1. a-InGaO (In:Ga = 1:2), O atom (bonded to 1 In and 2 Ga; 3.99 Å from the defect) at an O vacancy holding one H (charge +1; as H on metal; the missing O was bonded to 2 In and 2 Ga; nearest metals Ga at 1.9 Å, In at 2.1 Å, In at 2.3 Å, Ga at 2.5 Å and Ga at 3.7 Å): r²SCAN (remark: not checked against measurements; a learned potential made the glass; the structure isn't a minimum in HSE06; without the cell's charged background, about 0.2 eV higher per unit of positive charge; with the core hole its sign may differ) initial-state O 1s core-level shift (CLS) from the mean O binding energy in the defect-free film 0.82 eV, initial-state ΔBE(O 1s) vs. the same atom without the defect 0.01 eV
2. amorphous Zr2Al2O7, reaction Al-O + H2 → Al-H + H-O of one molecule with one Al-O bond, at one 1.81 Å bond picked for a low product, with the attacked Al bonded to 5 O, and the leaving O to 2 Al and 1 Zr at angles of 104° and 136° to the bond: r2SCAN on r2SCAN+rVV10 geometries (remark: not checked against measurements; a learned potential made the glass; the search is unsure in glasses with a metal) ΔE(free molecule + empty glass → pre-reaction complex) 1.05 eV
3. bare, unpassivated (101) surface of the anatase polymorph of TiO2, O atom (bonded to C) of intact adsorbed CoCp(CO)2, adsorbate coverage of 0.86 per nm²: r2SCAN ΔSCF on r2SCAN+rVV10 geometries (remark: not checked against measurements) core-level O 1s binding-energy shift (relative to O bonded to C in gaseous CoCp(CO)2) -0.13 eV, initial-state part of the O 1s shift (relative to O bonded to C in gaseous CoCp(CO)2) 0.83 eV, final-state (screening) part of the O 1s shift (relative to O bonded to C in gaseous CoCp(CO)2) -0.96 eV
4. α-quartz SiO2(0001) with 9.7 geminal silanols per nm², band of the Si-O stretch of OH bonded to Si (the lower in wavenumber of 2 such; one mode per cell) at the reacting site after the step O-H* + SiMe3(NMe2) → O-SiMe3* + HNMe2, 1.4 nm² surface cell: GGA-PBEsol (remark: not checked against measurements; the product may have lower forms; less sure, as it couples to atoms that were held; rough, from few k-points) IR intensity per cell summed over both in-plane directions 400 km/mol